Compound	Method	Remark	E_th (thermochemical, 0 K) [eV]
gas-phase ion-pair formation e⁻ + Mo(NtBu)Br → Mo(NtBu)⁺ + Br⁻ + e⁻	PBE0-D3(BJ)//ωB97X-D3(BJ)	not checked against measurements	7.07
the gas-phase dissociative ionization e⁻ + Si(CH2SiMe3)Cl3 → SiCl3 + CH2SiMe3⁺ (rearranged) + 2 e⁻	PBE0-D3(BJ)//ωB97X-D3(BJ)	not checked against measurements	10.32